Calculated properties

At the rev-vdW-DF2 level, the band of the symmetric C-H stretch of CH2 bonded to C and N (2 modes per cell) at the reacting site after the step O-H* + Hf(NEtMe)4 → O-Hf(NEtMe)3* + HNEtMe on Ge(100)-(2×1):H,OH (one of each per dimer, OH at the same end of every dimer in a row) (in-plane cell area of 1.3 nm²) (remark: the product may have lower forms) shows an avg. bond length (stretching bonds) of 1.113 Å.

At the RPBE//rev-vdW-DF2 level, RhCl adsorbed on Rh(111) precovered with 7.9 O per nm² (1.01 nm² cell) (remark: the same calculation in rev-vdW-DF2 missed its lab check on clean surfaces; the layer rearranges into a higher form than its reference, and a lower one may exist; the search may have missed a lower arrangement of the layer) shows an energy of formation from Rh(s), HCl(g) and H2(g) of 1.36 eV and a ΔΔE_ads vs. clean surface (positive = weaker binding) of 0.82 eV.

According to ωB97X-D3(BJ), the reactant complex of the gas-phase reaction Ru(EtCp)2 + C6H5OH → Ru(OC6H5)(EtCp) + EtCpH (singlet; second reactant: a molecular model of a phenolic hydroxyl; surface modeled: an oxidised carbon mask, or a resist; EtCpH: 1-ethylcyclopentadiene) has a H–C distance (bond formed in the reaction) of 2.50 Å and a Mayer bond order of the H–C bond formed in the reaction of 0.03.

According to dielectric-dependent range-separated hybrid r²SCAN, Ti_S defect in a free-standing 2H-WS2 monolayer (remark: such values missed their lab check) has a trap level Et − Ev (+/0) of 0.74 eV, a trap depth Ec − Et (+/0) of 2.19 eV, a (+1/0) charge transition level relative to the vacuum level of -5.69 eV, a trap level Et − Ev (0/-) of 2.54 eV, a trap depth Ec − Et (0/-) of 0.39 eV and a (0/-1) charge transition level relative to the vacuum level of -3.89 eV.

At the HSE level, GaSb shows a Ga–Sb distance to the 4 nearest Sb neighbors of 2.64 Å and a force constant k of the Ga–Sb stretch (4 nearest Sb atoms) of 5.4 eV/Å².

At the rev-vdW-DF2//r²SCAN+rVV10 level, the etch step *MoCl3 + *Cl → MoCl4(g) (the Mo is an adatom, and takes Cl from the terrace) on Mo(110) with 0.9×10¹⁴ Cl/cm² on its terrace (surface area of 1.12 nm² per cell) (remark: not checked against measurements; the initial surface has a lower form) shows a reaction energy to the adsorbed product in its lowest form found of 0.18 eV.

At the transition-state theory on rev-vdW-DF2//r²SCAN+rVV10 level, Mo(C6H6)2 adsorbed on a full inhibitor layer of (dimethylamino)trimethylsilane (bound by SiMe3(NMe2) → SiC5H14N* + ½ H2; 2.0 per nm²) on bare W(110) (1.48 nm² cell, gas at 10 Pa) (remark: not checked against measurements; a structure isn't fully relaxed; it binds more strongly between the inhibitors; rates may be too high at low temperature; the adsorbed precursor has a lower state, perhaps behind a barrier; with estimated vibrations) shows a log10 of the fractional coverage of physisorbed or chemisorbed intact molecules in equilibrium with the gas at 250 °C, not counting reactions of -9.0.

According to PBEsol on r²SCAN geometries, solute Al atoms in WN in Pm-3m (chemical potentials bounded by the elemental phases or spontaneous vacancy formation, competing compounds not considered) (remark: not checked against measurements; this route is in doubt) has a W-rich equilibrium activation enthalpy of interstitial diffusion, with its most stable site as the zero of energy of 7.49 eV and a N-rich equilibrium activation enthalpy of interstitial diffusion, with its most stable site as the zero of energy of 7.49 eV.